Ru(0001) surface with a 1/4 ML p(2×2) oxygen adlayer in hcp hollow sites, surface Ru atom (bonded to 9 Ru, and to O and C of the adsorbate; 1.2 Å below the adsorbate-free surface's top heavy atom) beside intact adsorbed COS, θ = 0.99 nm⁻²; r2SCAN on r2SCAN+rVV10 geometries (remark: partly dissociated, with a bond stretched by over 18%; at best metastable, as a reacted form is lower); Bader charge of Ru (ground state): 0.19 e; Bader charge of Ru (with the core hole, counting its charge): -0.11 e